Bi2LaO4Cl (P4/mmm, #123) (shear strain of +1.5% between the [110] and [001] directions) was studied in DFT-PBEsol, where its electron effective mass equals 0.27 electron masses.
Within rev-vdW-DF2, ZnScInO4 (R3m, #160) (at 4 GPa) is found to have a hole mass (harmonic mean over directions) of 1.801 m_e.
cubic perovskite PbSnO3 (Pm-3m) was studied in DFT-PBEsol, where its shear modulus (Hill average) equals 86.34 GPa, its Young's modulus (Hill average) equals 220.1 GPa, its elastic constant C11 equals 293.6 GPa, its elastic constant C12 equals 97.51 GPa and its elastic constant C44 equals 79.33 GPa.
PbLaLiP2 (Pmmm, #47) ((001) biaxial strain, ε = -0.75%) was studied in DFT-PBE, where its longest distance from Pb to its first shell of neighbours equals 2.967 Å and its strain normal to the (001) plane equals 0.401 %.